Simulation summary

- LiRhSi$_{2}$ (lithium rhodium silicide) [#129]: DFT (r2SCAN) electronic density of states near the Fermi level (within about 0.2 eV) 0.254 states/eV per atom
- Ni$_{3}$Se$_{2}$ (trinickel diselenide) [#63]: DFT (r2SCAN) electronic density of states near the Fermi level (within about 0.2 eV) 0.775 states/eV per atom
- Lu$_{2}$SSe$_{2}$ [#12], ordered variant in C2/m: hybrid DFT (HSE06) relative energy E$_{rel}$ (reference: Immm ordering) -18.41 meV/atom
- CoC4N2H4Br2 [Cmmm]: DFT (r2SCAN) magnetic moment 0.23 μB/atom